Calculations on MgMnBO4 in Ccc2 with r²SCAN yield a net magnetic moment μ of 0.00 μB/atom.

With PET-OMat-S (machine-learned potential), we obtain for Co2Ni in Cm a bulk modulus B_0 of 174 GPa.

With revPBE, we obtain for ordered Sn0.5Ge0.5O2 in Cmmm a calculated electronic band gap of 0.69 eV.

With GGA-PBE, we obtain for TiIr3Si3Ge in Pm a heat of formation of -0.57 eV/atom.

Calculations on CsBaI3 (cesium barium iodide) in Pnma with GGA-PBEsol yield a directionally averaged hole effective mass (harmonic mean) of 1.013 mₑ.

Calculations on TaNbN (tantalum niobium nitride) in P3m1 with r²SCAN yield a N(E) within ~0.2 eV of E_F of 0.404 states/eV per atom and a mean carrier speed at the Fermi energy of 6.234 10⁵ m/s.

Calculations on ordered GaP0.625As0.375 in Pm (biaxial ε_∥ = +0.5%, (100) plane) with GGA-PBE yield a total energy per atom referenced to zero strain of 0.537 meV per atom and a mean in-plane normal stress in the tension-positive convention of 0.778 GPa.

With r²SCAN, we obtain for PbGe in P63/mmc (at 4.5 GPa) a volume of 24.6 Å³ per atom.

Calculations on filled skutterudite SrFe4Sb12 with GGA-PBE yield a volume of 23.1 Å³ per atom.

Calculations on ReNb3S4Se4 in P3m1 with PBE+D3(BJ) yield a heat of formation of -0.82 eV/atom.

With GGA-PBEsol, we obtain for K2TaNbO6 in P4/mmm (at 2 GPa) (remark: without LO-TO splitting) an ω_max(Γ) of 834 cm⁻¹.

Calculations on BaFCl in F-43m with PBE0 yield a calculated electronic band gap of 8.54 eV.